First-principles data

r²SCAN+SOC predicts that a germanium-for-carbon substitution (next to 6 Ti) in Ti3Ta2C5 (R-3m) (site fraction 1/20) has an electronic density of states near the Fermi level (within about 0.4 eV) of 0.271 states/eV per atom.